crystal  symmetry  case  theory  quadrupole coupling constant C<sub>Q</sub>(²⁷Al) [MHz]  net unpaired spin inside the atomic Voronoi polyhedron [electrons]
θ-Al2O3  C2/m  vacancy of O next to a vacancy of O, charge -1, spin 1/2, on the O site with 3 Al at a mean 1.83 Å and the O site with 3 Al at a mean 1.79 Å, about C1 symmetry, nucleus: Al with 3 O at 1.81 to 1.91 Å, 2.93 Å from the atom with the most spin  r²SCAN on HSE06 geometries  -11.4  0.161
wurtzite AlN  -  yttrium–zirconium defect pair (Y<sub>Al</sub>–Zr<sub>Al</sub>), charge 0, spin 1/2, about Cs symmetry, nucleus: Al with 4 N at 1.87 to 1.93 Å, 3.0 Å from the atom with the most spin  DD-PBE0 on HSE06 geometries  -3.89  0.016